The neutral W vacancy (V_W) (next to 4 Ti and 4 W) in TaTiW2 (F-43m) (supercell of 32 atoms) was studied in r2SCAN, where its mean outward shift of the defect site's first shell of neighbours equals -0.087 Å and its largest shift of a host atom equals 0.201 Å.

Within r2SCAN, the neutral Zn vacancy (V_Zn) (next to 1 Y, 6 Zn and 7 Zr) in YZn6Zr5 (Immm) (supercell of 24 atoms) (remark: doubtful: the result may have an error that comes from the set-up or the analysis) is found to have a mean outward shift of the defect site's first shell of neighbours of -0.031 Å.